Calculated properties

gaseous Ru(MeCp)(NH2)⁻, doublet, anion of: amido(methylcyclopentadienyl)ruthenium; B2GP-PLYP-D3(BJ)//ωB97X-D3(BJ); E_elec(S = 3/2) − E_elec(S = 1/2) 0.85 eV
gaseous ZrClBr⁻, doublet, anion of: bromochlorozirconium; B2GP-PLYP-D3(BJ)//ωB97X-D3(BJ) (remark: a ground state's spin is unsure); E_elec(S = 3/2) − E_elec(S = 1/2) 0.31 eV
gaseous TiCl(NMe2)⁻, doublet, anion of: chloro(dimethylamido)titanium; ωB97M-V//ωB97X-D3(BJ) (remark: a ground state's spin is unsure); E_elec(S = 3/2) − E_elec(S = 1/2) 0.24 eV
gaseous W(CO)4⁺, doublet, cation of: tetracarbonyltungsten; PBE0-D3(BJ)//ωB97X-D3(BJ); E_elec(S = 3/2) − E_elec(S = 1/2) 0.41 eV